| Crystal | Case | Theory | Remark | Result |
|---|---|---|---|---|
| the reaction SiHCH3* → SiCH3* + H* on Si-terminated NbSi2(10-12) | - | harmonic transition-state theory on rev-vdW-DF2 | this method missed its lab check on barriers | log10 of the forward rate constant in s⁻¹ at 200 °C 13.0; log10 of the forward rate constant in s⁻¹ at 300 °C 13.1; log10 of the forward rate constant in s⁻¹ at 400 °C 13.1; base-10 logarithm of the per-site reverse rate constant in s⁻¹ at 300 °C and unit coverages 9.7 |
| reaction Mo(CH2CHCH2)Cp(CO)2* → Mo(cyclo[CCHCHCHCH])(CH2CHCH2)(CO)2* + H* on Mo(111) | - | harmonic transition-state theory on optB88-vdW//rev-vdW-DF2 | the same calculation in rev-vdW-DF2 missed its lab check on barriers | log10 of the forward rate constant in s⁻¹ at 200 °C 9.6; log10 of the forward rate constant in s⁻¹ at 300 °C 10.5; log10 of the forward rate constant in s⁻¹ at 400 °C 11.1; base-10 logarithm of the per-site reverse rate constant in s⁻¹ at 300 °C and unit coverages -0.7; reactive sticking coefficient at 300 °C (log10) 0.0 |
| OH* → H* + O* on Rh(211) | - | harmonic transition-state theory on RPBE//rev-vdW-DF2 | - | log10 of the forward rate constant in s⁻¹ at 200 °C 3.3; log10 of the forward rate constant in s⁻¹ at 300 °C 5.0; log10 of the forward rate constant in s⁻¹ at 400 °C 6.2; base-10 logarithm of the per-site reverse rate constant in s⁻¹ at 300 °C and unit coverages 5.3 |
| dissociation of adsorbed Al(CH<sub>3</sub>)<sub>3</sub>F into adsorbed Al(CH<sub>3</sub>)<sub>2</sub>F and CH<sub>3</sub> on the Al-terminated Al<sub>3</sub>Ta(110) surface | - | harmonic transition-state theory on r²SCAN+rVV10//rev-vdW-DF2 | the same calculation in rev-vdW-DF2 missed its lab check on barriers | log10 of the forward rate constant in s⁻¹ at 200 °C 8.8; log10 of the forward rate constant in s⁻¹ at 300 °C 9.3; log10 of the forward rate constant in s⁻¹ at 400 °C 9.7; base-10 logarithm of the per-site reverse rate constant in s⁻¹ at 300 °C and unit coverages 5.0 |
| the reaction Al(C2H5)* → Al* + C2H5* on Al-terminated θ-CuAl2(001) | - | harmonic transition-state theory on optB88-vdW//rev-vdW-DF2 | the same calculation in rev-vdW-DF2 missed its lab check on barriers | log10 of the forward rate constant in s⁻¹ at 200 °C 8.9; log10 of the forward rate constant in s⁻¹ at 300 °C 9.4; log10 of the forward rate constant in s⁻¹ at 400 °C 9.8; base-10 logarithm of the per-site reverse rate constant in s⁻¹ at 300 °C and unit coverages 7.5 |
| surface reaction CH<sub>2</sub>OH_ads → CHOH_ads + H_ads on Ru(0001) with 3.9 × 10¹⁴ cm⁻² of preadsorbed O | 1.02 nm² cell | harmonic transition-state theory on optB88-vdW//rev-vdW-DF2 | the same calculation in rev-vdW-DF2 missed its lab check on clean surfaces' barriers | log10 of the forward rate constant in s⁻¹ at 200 °C 8.6; log10 of the forward rate constant in s⁻¹ at 300 °C 9.3; log10 of the forward rate constant in s⁻¹ at 400 °C 9.9; base-10 logarithm of the per-site reverse rate constant in s⁻¹ at 300 °C and unit coverages 7.6 |
| elementary step NiF<sub>2</sub>* → NiF* + F* on the Ni-terminated (100) surface of δ-Ni<sub>2</sub>Si (axes b < a < c) | - | harmonic transition-state theory on r²SCAN+rVV10//rev-vdW-DF2 | the same calculation in rev-vdW-DF2 missed its lab check on barriers; a pose with a barely broken bond is lower; may include the slab's own magnetism; no saddle, as the path falls straight to the products | log10 of the forward rate constant in s⁻¹ at 200 °C 13.0; log10 of the forward rate constant in s⁻¹ at 300 °C 13.1; log10 of the forward rate constant in s⁻¹ at 400 °C 13.1 |
| *TaH<sub>3</sub> → *TaH<sub>2</sub> + *H on TaSi<sub>2</sub>(10-12) (Si-terminated) | - | harmonic transition-state theory on rev-vdW-DF2 | this method missed its lab check on barriers; the surface itself rearranges | log10 of the forward rate constant in s⁻¹ at 200 °C 8.9; log10 of the forward rate constant in s⁻¹ at 300 °C 9.7; log10 of the forward rate constant in s⁻¹ at 400 °C 10.2; base-10 logarithm of the per-site reverse rate constant in s⁻¹ at 300 °C and unit coverages 9.5 |